According to r²SCAN, NiPdF$_4$ in P2$_1$/c has a magnetization M of 0.00 μB/atom.
According to r²SCAN, La2PtSe in Cmcm has a magnetization M of 0.00 μB/atom.
According to r²SCAN, Sn$_3$Ge$_2$ in R$\bar{3}$m has a magnetization M of 0.00 μB/atom.
At the r²SCAN level, ScTiN$_2$ in P4/mmm shows a magnetization M of 0.00 μB/atom.
At the r²SCAN level, PtAg in P6$_3$/mmc shows a magnetization M of 0.00 μB/atom.
At the r2SCAN+rVV10 level, IrPtSnSiSb in P4/nmm shows a magnetization M of 0.00 μB/atom.
At the r²SCAN level, lithium nitrate in P6₁22 shows a magnetization M of 0.00 μB/atom.
According to r²SCAN, Lu$_{10}$Mo$_3$Fe$_{15}$CoAl in R3m has a magnetization M of 0.25 μB/atom.